cubic Hf₆InGaN (hafnium indium gallium nitride) [F4̄3m]; GGA-PBEsol; bulk modulus 140 GPa
tetragonal AgCuIn₂S₄ (silver copper indium sulfide) [I4̄2m], (100) facet, film 11.3 angstroms in thickness; r2SCAN meta-GGA; avg. NN distance rNN 2.353 Å; separation of the film's two opposite outermost atomic planes 11.88 Å; separation of the closest pair of atoms 2.218 Å
tetragonal Hf₂Al intermetallic [I4/mcm], (100) facet, film 6.8 angstroms in thickness; BLYP (remark: doubtful: it includes the strain energy of another functional's geometry); surface energy per unit area 1.59 J m⁻²
tetragonal AlNaPo₂ [I4/mcm], (101) facet, film 10.7 angstroms in thickness; WC; calculated minimum direct band gap 1.385 eV